When Al5Co4Fe (P4/mmm) is calculated with EAM (force field), the Voigt–Reuss–Hill shear modulus is 33.84 GPa, the polycrystalline Young's modulus (Hill) is 93.21 GPa, the C11 is 141.4 GPa, the C12 is 119.8 GPa, the C13 is 119.4 GPa and the C33 is 137.6 GPa.
We ran DFT (r2SCAN) on a neutral In vacancy (site 1 of 2) in Pd12In3Sn (P4/mmm) (32-atom cell) and found that its average outward displacement of the defect's nearest neighbors is -0.041 Å and its maximum displacement of a host atom from its unrelaxed position is 0.081 Å.
When a slab model of the (101) surface of Co2BaSi2 (~11 Å thick, indexed on the ordered crystal's axes, outermost Si replaced by Ge) is calculated with DFT-PBEsol, the ⟨d_NN⟩ is 2.427 Å, the out-of-plane distance between the outermost atoms is 10.21 Å and the nearest-neighbour distance from a substitution site to the rest of the slab is 2.210 Å.
When GaPt7Ca2Si3 (I-4m2) is calculated with r²SCAN+SOC, the electronic DOS in a window of about ±0.4 eV centered on the Fermi energy is 0.271 states/eV per atom.
We ran DFT (LDA) on a substitutional F dopant (site 2 of 3) in open-framework Si (Si24) (1 out of 36) (remark: doubtful: it includes the strain energy of another functional's geometry) and found that its substitutional energy is -1.34 eV.
When ilmenite TiMgO3 is calculated with rMS-RPBEl, the calculated largest eigenvalue gap in the neighborhood of the Fermi level is 3.978 eV and the calculated E_gap (HOMO-LUMO) is 3.978 eV. Experiment gives it a band gap of 3.7 eV (geikielite).
When Fe3CoPtNi3 (Pmm2) is calculated with PET-OMat-S (machine-learned potential), the mean atomic volume is 11.8 Å³/atom.
When a neutral Y vacancy (next to 7 Ag and 1 Ga) in GaAg3Y4 (R-3m) (supercell size: 32 atoms, reference: pure elements) is calculated with DFT-PBEsol, the E_form is 2.15 eV.